dipalladium silicide (Pd₂Si) (P6̄2m, hexagonal), Pd-site Sc (Sc(Pd)), the lowest of the inequivalent sites; RPBE on r2SCAN geometries (remark: not checked against measurements); solution energy of Sc relative to bulk Sc and bulk Pd -0.79 eV
Ni₂Al₃ (P3̄m1, trigonal), Ni-site Li (Li(Ni)); RPBE on r2SCAN geometries (remark: not checked against measurements); solution energy of Li relative to bulk Li and bulk Ni 1.53 eV
Ti2AlN (P63/mmc), interstitial Au; PBEsol on r2SCAN geometries (remark: not checked against measurements); solution energy of Au relative to bulk Au 1.47 eV
additional ruthenium atom in the amorphous TiSi₂O₆ matrix, charge 0, mean over cells' lowest sites; PBEsol on r2SCAN geometries (remark: not checked against measurements; a learned potential made the glass; this method may prefer other sites); solution energy relative to bulk Ru 3.81 eV; solution energy relative to a free ruthenium atom -3.96 eV